| formula | space group | method | calculated energy gap [eV] |
|---|---|---|---|
| Fe3O4 | Imma | DFT-HSE06 | 0.84 |
| PdPt4S8 (palladium platinum sulfide) | R-3m | DFT-HSE06 | 0.00 |
| C18H12BeN2O2S2 | Aea2 | DFT-HSE06 | 3.11 |
| Sr-Pd-Sn compound Sr2Pd3Sn | R-3m | DFT-HSE06 | 0.00 |
| antiperovskite SnBa3O | - | DFT-HSE06 | 0.00 |
| Ba3Zn5Sc2O11 (barium zinc scandium oxide) | F-43m | DFT-HSE06 | 4.16 |
| Gd7O12 (gadolinium oxide) | R-3 | DFT-HSE06 | 0.00 |
| Au3Bi | Pmmn | DFT-HSE06 | 0.00 |
| Na2LiFeN2 (sodium lithium iron nitride) | Ibam | r2SCAN+rVV10 | 0.00 |
| CaPd2Si (calcium palladium silicide) | Pnma | DFT-r2SCAN | 0.00 |
| Sc-Ir-Pd-Ag compound Sc4IrPd2Ag | R-3m | DFT-r2SCAN | 0.00 |
| Mg6SnO8 (magnesium tin oxide) | Fm-3m | GW (G0W0 from r2SCAN) | 6.83 |